[PBEsol on HSE06 geometries] Si, Ge-vacancy pair (Ge_Si–V_Si), charge -1, spin 3/2, about C3v symmetry, nucleus: Si with 3 Si at 2.36 to 2.37 Å, with the most spin, mean of 3 alike (remark: the ground state is unsure; the isotropic part lacks core polarization): A_iso(²⁹Si) = -129 MHz, anisotropic part b of the silicon-29 hyperfine interaction (where A∥ = a + 2b) = -11.4 MHz
[RPBE//rev-vdW-DF2] CH3O adsorbed on Al/Co-terminated CoAl(110) (remark: the same calculation in rev-vdW-DF2 missed its lab check): E_form (ref. CH4(g), H2O(g), H2(g)) = 0.90 eV
[r2SCAN on r2SCAN+rVV10 geometries] free-standing (001) slab of polar orthorhombic (Pca21) Hf0.5Zr0.5O2 with 6 cation layers, polar axis c, Hf and Zr in alternate planes, 1×2 cell, with 2 × (OH⁻ added on the positive face and H⁺ added on the negative face), doped with 1 Ti for Hf per 53 Å² cell, dopants in the middle layers (remark: not checked against measurements; sensitive to the arrangement of H; its sign can depend on which middle layer the dopants took): Δ[E_vac(+P face) − E_vac(−P face)] on doping = 0.13 eV
[RPBE-D3//r2SCAN+rVV10] AlMe2(OiPr) adsorbed on hydroxylated rutile SnO2(110), with 4.7 terminal OH and 4.7 bridging OH per nm², coverage 0.78 per nm², reacted: AlC5H14O (with H from the surface, on O) (remark: not checked against measurements; depends on the slab's thickness; counts from the monomer, though the vapour can be largely dimers): energy change on reactive adsorption of the gas-phase molecule (negative if exothermic) = -1.92 eV